| Formula | Space group | System | Method | Remark | Result |
|---|---|---|---|---|---|
| the reaction 31 Ni(CH2CHCH2)2(g) + 6 Si2Cl6(g) + 18 H2(g) → Ni31Si12(s) + 31 CH3CHCH2(g) + 31 CH2CCH2(g) + 36 HCl(g) | - | - | r²SCAN+rVV10//rev-vdW-DF2 | this method missed its lab check, putting depositions too far uphill | reaction energy without zero-point or thermal corrections 16.38 eV; reaction free energy at 200 °C with each gas at 1 bar -20.94 eV; reaction free energy at 300 °C with each gas at 1 bar -28.28 eV; reaction free energy at 400 °C with each gas at 1 bar -35.52 eV |
| Ga1 Sb1 | F-43m, no. 216 | Si_Ga at the Ga core of the 30° Shockley partial dislocation, Burgers vector 1/6⟨112⟩, line along ⟨110⟩, glide plane (111), core structure: glide set, with its core atoms paired along the line, one defect per 17.3 Å of line | DFT (r2SCAN) | this method missed its lab check in Si; includes the potential of a charged line, which depends on the cell | segregation energy to the dislocation with EF at VBM + 0.09 eV, sign chosen so that positive means attraction 0.52 eV; segregation energy to the dislocation with EF at VBM + 0.36 eV, sign chosen so that positive means attraction 0.52 eV |
| (111) face of bare silver | - | ordered monolayer of the alcohol C4H10O (R-OH → RO* + ½ H2, R = butyl) | BEEF-vdW on rev-vdW-DF2 geometries | this kind of calculation missed its lab check | molecular areal density of lowest energy per molecule (candidates 3.97, 4.63 and 5.56) 4.63 molecules/nm² |
| As1 Ga1 | F-43m, no. 216 | Sb_As at the As core of the 90° Shockley partial dislocation, Burgers vector 1/6⟨112⟩, line along ⟨110⟩, glide plane (111), core structure: glide set, with the double-period reconstruction, one defect per 16.0 Å of line | HSE06 on r²SCAN geometries | the same calculation in r2SCAN missed its lab check in Si | segregation energy to the dislocation with EF at VBM + 0.25 eV, sign chosen so that positive means attraction 0.35 eV; segregation energy to the dislocation with EF at VBM + 1.11 eV, sign chosen so that positive means attraction 0.70 eV |
| ligand redistribution CuI(g) + AlH(CH3)2(g) → CuH(g) + Al(CH3)2I(g) | - | - | PW6B95-D3(BJ)//ωB97X-D3(BJ) | not checked against measurements | enthalpy of reaction at 298 K 4.6 kJ mol⁻¹ |
| Ni(CH2CHCH2)2* → Ni(CH2CHCH2)(CH2CHCH)* + H* on I-precovered Ni/Si-terminated NiSi(111) (5.2 I/nm²) | - | 1.16 nm² cell | harmonic transition-state theory on r²SCAN+rVV10//rev-vdW-DF2 | the same calculation in rev-vdW-DF2 missed its lab check on clean surfaces' barriers; the layer rearranges into a higher form than its reference, and a lower one may exist; may be too fast, as any rise to the separated fragments isn't counted | log10(kf/s⁻¹) at 200 °C 3.8; log10(kf/s⁻¹) at 300 °C 5.5; log10(kf/s⁻¹) at 400 °C 6.7; log10 of the unblocked reaction probability per gas-surface encounter at 300 °C (no blocking by the layer) -5.2 |
| interstitially incorporated K in amorphous Pd80Si20 | - | relaxed from the largest voids, mean over sites | DFT (r2SCAN) | this method missed its lab check; a learned potential made the glass; single hops understate the barrier to diffusion | lowest single-hop migration barrier 1.29 eV |
| one Re atom on free-standing monolayer 1H-MoTe2 with one Te vacancy in the upper face | - | - | HSE06+rVV10 on r²SCAN+rVV10 geometries | the same calculation in r2SCAN+rVV10 missed its lab check | adsorption energy at the most stable site, relative to the isolated atom (positive = bound) 5.85 eV; ΔE at the most stable site, relative to an adatom on the defect-free sheet -4.59 eV |
| gas-phase dissociation VCl3(OSiMe3)⁺ → VCl2(OSiMe3)⁺ + Cl | - | - | ωB97M-V//ωB97X-D3(BJ) | not checked against measurements | E_diss at 0 K 2.88 eV |
| W(110), with half a layer of O in threefold hollows (2×1) | - | surface W atom (bonded to H, O and 10 W; 1.1 Å below the adsorbate-free surface's top heavy atom) beside the adsorbed product of the step N2H4 → NHNH2* + H* (N2H4 dissociates at a bond to H), coverage 0.88 per nm² | r²SCAN on r²SCAN+rVV10 geometries | the product may have lower forms | ground-state QTAIM charge of W 0.56 e; Bader atomic charge q(W) in the core-hole final state, hole charge counted 0.01 e |
| Si3N4 on polar-face Al0.25Ga0.75N | - | N atom (bonded to 3 Si at 1.65 to 2.01 Å; 1.6 Å from the defect's centre; 3.7 Å into the amorphous Si3N4 from the interface at the N face (000-1) of Al0.25Ga0.75N) at an N vacancy (charge +1; 2.3 Å into the amorphous Si3N4 from the interface at the N face (000-1) of Al0.25Ga0.75N) in a stack | PBEsol ΔSCF on HSE06 geometries | atoms' shifts narrowly missed their lab check; one small model of the interface; includes a wider rearrangement of the stack; a bond of the stack has broken; a lower structure may be missing | N 1s chemical shift relative to the same atom in the absence of the defect 0.28 eV; initial-state contribution to the N 1s core-level shift relative to the same atom without the defect 0.10 eV; contribution of final-state screening to the nitrogen 1s XPS shift compared with the same atom without the defect 0.18 eV |
| the aqueous conversion of [MoO(C2H4NO2)(OH)2(H2O)] (distorted octahedral, doublet, ligand bound by 1 amine N and 1 carboxyl O) to [MoO(C2H4NO2)(OH)2] (square pyramidal, doublet, ligand bound by 1 amine N and 1 carboxyl O) | - | balanced by liquid water; ligand, in any protonation state: glycinate | r²SCAN-D4/SMD//B3LYP-D4 with no outer waters | not checked against measurements | standard Gibbs energy change (ΔG°, 25 °C) -11.0 kJ mol⁻¹ |
| bare TiN(100) | - | O atom (bonded to S) of intact adsorbed MeSO3H, coverage 0.86 per nm² | RPBE ΔSCF on r²SCAN+rVV10 geometries | not checked against measurements; at best metastable, as a reacted form is lower; the hole is probably overscreened in this small cell; a charge-transfer final state, so the main line may lie higher | core-level O 1s binding-energy shift (relative to O bonded to S in gaseous MeSO3H, 1.43 Å from its heavy neighbour, after adding the adsorbate-free surface's work function) -1.93 eV |
| amorphous In-Ga-Zn oxide (In:Ga:Zn = 3:1:1) | - | O atom (bonded to 1 In and 2 Ga at 1.86 to 2.15 Å), defect-free, quenched sample 8 | LAK on r²SCAN geometries | such values missed their lab check; a learned potential made the glass | ¹⁷O quadrupolar coupling constant C_Q 4.75 MHz |
| aq. reaction producing GeF(OH) + Ge(OH)2 from HF + Ge(OH)(OGeOH) | - | undissociated molecules at 1 mol/L in pure water, no explicit solvent | r²SCAN-D4/SMD//B3LYP-D4 | checked against only a few measurements; the continuum hydrates HF too weakly | Gibbs free energy of reaction at 25 °C -40.1 kJ mol⁻¹ |
| amorphous SiO2 with a surface fluorine density of 4.1 nm⁻² | - | N atom (bonded to 2 C and Hf, and to Si of the surface) of intact adsorbed HfCp(NMe2)3, coverage 0.69 per nm² | r²SCAN ΔSCF on r²SCAN+rVV10 geometries | not checked against measurements; one small patch, and a learned potential made the glass; the surface is metastable, as it has a lower form | N 1s binding-energy shift relative to gas-phase HfCp(NMe2)3 (N bonded to 2 C and Hf), averaged over 3 atoms of this kind 2.09 eV; initial-state effect on the N 1s CLBE shift, referenced to N bonded to 2 C and Hf in HfCp(NMe2)3 vapor, mean over 3 such atoms 2.55 eV; final-state component of the N 1s XPS shift relative to N with 2 C and Hf neighbors in gaseous cyclopentadienyltris(dimethylamido)hafnium, a mean over 3 such atoms -0.46 eV |